| compound | symmetry | system | theory | work function [eV] |
|---|---|---|---|---|
| TaSn2 (0001) surface | P6222 | slab thickness = 9.8 Å | optPBE-vdW | 4.41 |